trigonal GaInNSb (P3m1), pressurized to 6 GPa by r2SCAN meta-GGA => average volume per atom 18.8 Å^3/atom
tetragonal Be2SSe (I-42d) by PBEsol+D3(BJ) => average volume per atom 15.0 Å^3/atom
hexagonal vanadium disulfide (P-6m2) by DFT-LDA (remark: doubtful) => average volume per atom 16.2 Å^3/atom
orthorhombic Al2Ga3Ti3 (Pmmm) by DFT-LDA => average volume per atom 14.9 Å^3/atom